DFT results

| formula | space group | method | remark | excess enthalpy over a mechanical mixture of Fm-3m MnFe2Si and Fm-3m MnRh2Si [meV atom⁻¹] |
|---|---|---|---|---|
| Mn4FeRh7Si4 | P-43m | PET-OMat-S (machine-learned potential) | doubtful: the cell and its end members may not have kept one structure | 8.322 |
| Fe7 Mn4 Rh1 Si4 | P-43m, cubic | DFT (r2SCAN) | doubtful: it includes the strain energy of another functional's geometry | 13.76 |